Mg2SnSiO6 [R3]; MACE-MPA-0 (machine-learned potential); stiffness matrix element C44: 65.51 GPa; Hill-averaged Poisson ratio: 0.269; polycrystalline longitudinal sound velocity: 7.567 km s⁻¹; polycrystalline shear wave velocity: 4.257 km s⁻¹; Debye temperature from elastic constants: 647.0 K
paraguanajuatite (bismuth selenide); GFN1-xTB (tight binding); stiffness matrix element C44: 15.99 GPa; Hill-averaged Poisson ratio: 0.330